DFT results

crystal; symmetry; system; functional; remark; result
Ti₃AlC; No. 63; neutral point defect Alᵢ, supercell of 30 atoms; r2SCAN; -; largest displacement of a host atom 0.678 Å
Nb₃Te₄; No. 176; point defect Pb(Nb), substitution level 1/12; HSE06; -; substitutional energy 2.6 eV
Pt4S3Se3Te2; Cm; -; r²SCAN+D3(BJ); -; atomic volume 21 Å3/atom
keithconnite (Pd₂₀Te₇); -; point defect Au(Pd) (site 3 of 4), substitution level 1/20; PBEsol; -; substitutional energy 0.5 eV
KPrS₂; No. 166; -; MS0; -; maximum spin magnetic moment on a single atom 1.900 μ_B
In₂F₃; No. 12; (110) surface plane, d_slab = 8.2 Å; rVV10; doubtful: it includes the strain energy of another functional's geometry; surface formation energy 0.3 J m⁻²
UAuSn; No. 194; (11-20) surface plane, d_slab = 5.0 Å; PBEsol+SOC; doubtful: the cells may be in different spin or electronic states, so their differences needn't come from the stated change; "DOS within ~0.2 eV of EF 1.526 states/eV per atom; maximum spin magnetic moment on a single atom 2.574 μ_B; largest orbital moment magnitude on any atom 1.615 μ_B"
La₄Fe₂AlGaC₂; No. 139; -; MACE-MPA-0 (machine-learned potential); -; bulk modulus K 73 GPa
Li₄CuNCl₂; No. 71; -; PET-MAD-S 1.6+D3(BJ) (machine-learned potential); -; wavenumber of the lowest-lying optical phonon at the Brillouin zone centre (negative if imaginary) 111.2 1/cm
HgGa₂S₂Se₂; No. 5; point defect Al(Hg), substitution level 1/5; BEEF-vdW; -; "calculated max. energy gap near EF 1.392 eV; calculated energy gap between occupied and unoccupied states 0.000 eV"
thallium hexafluoroarsenate (TlAsF₆); No. 148; (11-20) surface plane, d_slab = 7.6 Å; r2SCAN; -; ionization energy 9.2 eV
SrInSnH; No. 156; -; PET-OMAD-S+D3(BJ) (machine-learned potential); -; "Hill shear modulus 22.25 GPa; Hill Young's modulus EH 56.55 GPa; elastic tensor component C11 97.95 GPa; elastic tensor component C12 37.51 GPa; elastic tensor component C13 26.74 GPa; elastic tensor component C33 38.70 GPa"
Fe3Co2Pt3Ni4; Pm; Pd substituting for Ni (next to 4 Fe, 5 Ni and 3 Pt), 1 in 8; r2SCAN; -; substitutional energy 0.1 eV
Fe₂CoNi₄; No. 139; -; r2SCAN; -; heat of formation 0.0 eV/atom
Mg₂BiN; No. 166; -; HSE06; doubtful: it includes the strain energy of another functional's geometry; heat of formation -0.6 eV/atom
MgScAu₂; No. 225; neutral point defect Vac(Mg), supercell of 64 atoms; PBEsol; -; DOS within ~0.4 eV of EF 0.529 states/eV per atom